Crystal  Symmetry  Method  Remark  Mixing energy relative to RhAsP and CoAsP in the P21/c structure [meV atom⁻¹]
As₂CoP₂Rh  Pc, #7  r2SCAN0  doubtful: it includes the strain energy of another functional's geometry  22.43